1. rock-salt ZnO with 1 Be for Zn in 16 formula units, stress-free: HSE06 on r2SCAN+rVV10 geometries (remark: not checked against measurements) energy relative to 0.937 wurtzite ZnO + 0.063 wurtzite BeO 350.6 meV per formula unit
2. SiO2/Si(001) structure after nitridation, Si atom (bonded to 1 N at 1.85 Å and 3 Si at 2.33 to 2.45 Å; bonded to the added N; 2.4 Å into the Si from the interface) at a Si dangling bond (backed by three Si) with N in place of the Si (charge 0; 1.8 Å into the Si from the interface) in a stack: PBEsol ΔSCF on HSE06 geometries (remark: atoms' shifts narrowly missed their lab check; one small model of the interface; the frozen core made Si's shifts 12% too large in test molecules) core-level Si 2p binding-energy shift (relative to the same atom without the defect) 0.87 eV, initial-state part of the Si 2p shift (relative to the same atom without the defect) 0.89 eV, final-state (screening) part of the Si 2p shift (relative to the same atom without the defect) -0.02 eV
3. extra O atom at an interstitial site near the amorphous La2O3/amorphous SiO2 interface, 1.8 Å into the amorphous La2O3 from interface 1, bonded to 4 La at charge +2, bonded to 4 La at charge -2: TASK (remark: one site in one model; a metastable level in HSE06; includes a wider rearrangement of the stack; the defect moves or rebonds away from this site; not converged with the cell's size; the same calculation in HSE06 missed its lab check) transition level above valence band of amorphous La2O3 (0/-1) 1.23 eV, transition level above valence band of amorphous La2O3 (-1/-2) 0.56 eV
4. β-Si3N4(0001) with 6.0 NH2 and 6.0 NH per nm², band of the twist of NH2 bonded to Hf and Si (mixed with the rock of NH2 bonded to Hf and Si; the lower in wavenumber of 2 such; one mode per cell) at the reacting site before the step N-HfCl2(NH2)* + NH3 → N-HfCl(NH2)2* + HCl (earlier: HfCl4 binds at N-H and loses Cl as HCl, then NH3 replaces the grafted group's Cl with NH2, releasing HCl), 1.5 nm² cell: r2SCAN+rVV10 (remark: such values missed their lab check in r2SCAN+rVV10) harmonic wavenumber 944 cm-1
5. O-doped InAlP2 (P4̅m2), 1.56% O_P, 3.4×10²⁰ cm⁻³, ordered alloy, periodic array of neutral dopants, at the undoped r2SCAN lattice, no spin-orbit coupling: LAK on r2SCAN geometries (remark: not checked against measurements) shift of the valence band edge on doping (aligned at the host's cores) -0.017 eV, spectral weight kept by the valence band edge 95 %, share of the valence band edge on O 0.2 %, spin splitting of the valence band edge (minority minus majority) 0.004 eV, shift of the conduction band edge on doping (aligned at the host's cores) 0.042 eV, spectral weight kept by the conduction band edge 95 %
6. HCO/HfSi(210) (Si termination, lattice parameters b < c < a): r2SCAN+rVV10//rev-vdW-DF2 (remark: the same calculation in rev-vdW-DF2 missed its lab check) formation energy (against CH4(g), H2O(g) and H2(g)) 1.05 eV
7. GaN (0001) face bearing NH3 on one in four first-layer Ga atoms and NH2 on all the others, once it has adsorbed 3.8 HCl/nm², reaction HCl(g) → HCl(surface, split or whole), 1.05 nm² cell: HSE06//r2SCAN+rVV10 (remark: not checked against measurements; a rebuilt layer, which a real surface needn't reach; the polar slab has an unscreened field) mean reaction energy (from zero up to this coverage) -1.34 eV, mean reaction energy (from 1.9 per nm² up to this coverage) -1.23 eV
8. alpha-AlF3 [R-3c], O_i: DFT-HSE06 (remark: a lower state may be missing; a charge may not be stable; the host's gap may be too narrow; this method missed its lab check) transition level above valence band (0/-1) 6.23 eV, transition level below conduction band (0/-1) 4.32 eV
9. free-standing (001) slab of polar orthorhombic (Pca21) ZrO2 with 6 cation layers, polar axis c, 1×2 cell, with 2 × (OH⁻ added on the positive face and H⁺ added on the negative face), doped with 2 Y for Zr and 1 O vacancy per 53 Å² cell, dopants in the outermost cation layer at the polarization's negative face: r2SCAN on r2SCAN+rVV10 geometries (remark: the same calculation in r2SCAN+rVV10 missed its lab check; includes a lasting rearrangement of the host; the doped film is only metastable with the dopants in the middle; includes a rearrangement of a face with the dopants in the middle) segregation energy from the film's middle (negative if favorable) -0.203 eV per Y
10. the reaction CHC* → CH* + C* on Al-terminated Ni2Al3(10-11): rev-vdW-DF2 (remark: this method missed its lab check) activation barrier from the adsorbed reactant 1.37 eV
11. reactant complex of the gas-phase protolysis MoH2(EtCp)2 + HCl → MoH2(EtCp)Cl + EtCpH, singlet; EtCpH: 1-ethylcyclopentadiene: PW6B95-D3(BJ)//ωB97X-D3(BJ) (remark: not checked against measurements) enthalpy at 298 K relative to the separated reactants -36.2 kJ/mol
12. Si0.5Ge0.5(100) (2×1) reconstruction with one Cl on each atom of the dimers, etch step (*Ge)2(*GeCl)SiCl + Cl(g) → (*Ge)(*GeCl)SiCl2 + *Ge• (Cl• breaking the Si-Ge back bond, from the Si side), at a site where one Si atom starts bonded to Cl at 2.04, Ge at 2.38, Ge at 2.39, Ge at 2.46 Å, 1.22 nm² cell: r2SCAN+rVV10 (remark: not checked against measurements; one random arrangement of the alloy; without the halogen atom's spin-orbit coupling) adsorption energy before reaction (negative if bound) -0.31 eV
13. reaction Ru(acac)2(CO)2* → Ru(CH3C(O)CHC(CH2)O)(acac)(CO)2* + H* on Ru(0001) precovered with 15.7 Zn per nm², 1.59 nm² cell, acac: acetylacetonate: optB88-vdW//rev-vdW-DF2 (remark: the same calculation in rev-vdW-DF2 missed its lab check on clean surfaces' barriers) activation barrier from the adsorbed reactant 1.59 eV, energy of the transition state relative to the gas-phase reactant 0.90 eV
14. reaction AlH3(N(CH3)3)* → AlH2(N(CH3)3)* + H* on Al/Co-terminated CoAl(110) precovered with 3.3 CH2CHCH2 per nm², 0.91 nm² cell: harmonic transition-state theory on r2SCAN+rVV10//rev-vdW-DF2 (remark: the same calculation in rev-vdW-DF2 missed its lab check on clean surfaces' barriers; the slab's lower magnetic state isn't used; may be too fast, as any rise to the separated fragments isn't counted) log10 of the forward rate constant in s⁻¹ (200 °C) 10.4, log10 of the forward rate constant in s⁻¹ (300 °C) 10.9, log10 of the forward rate constant in s⁻¹ (400 °C) 11.3, log10 of the reaction probability per collision from the gas (300 °C, if the layer doesn't block it) 0.0
15. the reaction RuCl4* → RuCl3* + Cl* on Ru/Si-terminated CsCl-type RuSi(110) precovered with 14.4 Si per nm², 0.97 nm² cell: r2SCAN+rVV10//rev-vdW-DF2 (remark: the same calculation in rev-vdW-DF2 missed its lab check on clean surfaces' barriers; no saddle was found on the path; may be bound too weakly, as this method favours another spin; further bonds break past the saddle) energy of the proposed path's top above the adsorbed reactant 2.88 eV, energy of the proposed path's top relative to the gas-phase reactant -1.29 eV
16. amorphous In2O3, In atom (bonded to 6 O; 2.62 Å from the defect) at interstitial H (charge -1; as H on metal; nearest metals In at 1.7 Å, In at 2.2 Å, In at 2.6 Å, In at 2.8 Å and In at 2.9 Å): DFT-r2SCAN (remark: such values missed their lab check, which had only other elements; a learned potential made the glass; usually not the lowest form at this charge) quadrupole coupling C_Q of ¹¹⁵In -200 MHz, field-gradient asymmetry η 0.20